First-principles data

According to DFT-HSE06, Cu3Ni6Ru4Co2 [C2/m] (remark: doubtful) has a ΔE_mix vs. P-3m1 Co2Ni2Cu and P-3m1 Ru2Ni2Cu of -54.63 meV atom⁻¹.
According to DFT-r2SCAN, CoRu5Ni6Cu3 [P31m] (remark: doubtful: it includes the strain energy of another functional's geometry) has a ΔE_mix vs. P-3m1 Co2Ni2Cu and P-3m1 Ru2Ni2Cu of 20.40 meV atom⁻¹.